DFT results

1. Ag5In (P4/mmm): HSE06 calculated energy band gap 0.00 eV
2. 3R-copper indium oxide: r2SCAN calculated energy band gap 0.68 eV
3. tetragonal perovskite lead titanium oxide, +3% shear strain between [110] and [001]: N12-SX calculated energy band gap 3.25 eV
4. KNbSe2 (P63/mmc): DD-r2SCANH calculated energy band gap 1.23 eV